When Hf on the Ge site adjacent to Si on the Ge site in α-quartz GeO₂ (charge +1, spin 1/2, about C1 symmetry, nucleus: Ge with 4 O at 1.73 to 1.76 Å, 3.48 Å from the atom with the most spin) is calculated with r2SCAN on HSE06 geometries (remark: HSE06, which gave the structure, may spread the hole too far), the ⁷³Ge quadrupolar coupling constant is -24.7 MHz and the integrated spin magnetization in the atom's Voronoi volume is -0.002 electrons.